Simulation summary

Formula, System, Method, Remark, "Lowest segregation energy, referenced to a substitutional site in bulk RhAl (negative values favour segregation) [eV]"
Σ5 (310)[001] symmetric tilt coincidence-site-lattice boundary in CsCl-type RhAl with Zr occupying the Al site, area per solute atom of 0.84 nm², DFT-r2SCAN, not checked against measurements, -1.20
Ru on the Rh site at the coincidence interface between RhAl(110) and O-terminated α-quartz SiO2(0001), "1.25 nm² of interface per solute atom, surface cell ratio 10:6, relative rotation 0°, residual SiO2 strain 0.9% / -1.1%", RPBE, "not checked against measurements; an idealized interface, with no sites tried inside the SiO2; the partner has distorted", 0.47